## bare (0001) face of ruthenium, reaction Ru(tmm)(CO)3 → C7H5O3Ru* + H* (by C-H scission; Ru(tmm)(CO)3 = tricarbonyl(trimethylenemethane)ruthenium) at a full inhibitor layer of hexanethiol (bound by HexSH → C6H13S* + ½ H2; 5.7 per nm²), less one molecule per cell,, 1.57 nm² cell
r2SCAN+rVV10 results
Bader charge of the reacting Ru atom at the transition state: 0.12 e
Bader charge of the reacting C atom at the transition state: -0.36 e
Bader charge of the reacting H atom at the transition state: -0.04 e

## disordered RuO2 layer on Ru(0001), with 3.8 OH per nm² (a model of ruthenium's native oxide), reaction [C2H3O2]* + HfCl4 → Cl* + [C2H3O2]HfCl3* at a full inhibitor layer of acetic acid (bound by AcOH + OH* → C2H3O2* + H2O; 3.8 per nm²), less one molecule per cell,, 1.57 nm² cell
r2SCAN+rVV10 results
remark: one patch of a glass that a learned potential made; the reference layer relaxed to a lower form
Bader charge of the reacting Ru atom at the transition state: 1.46 e
Bader charge of the reacting O atom at the transition state: -1.22 e
Bader charge of the reacting Hf atom at the transition state: 2.48 e
Bader charge of the reacting Cl atom at the transition state: -0.55 e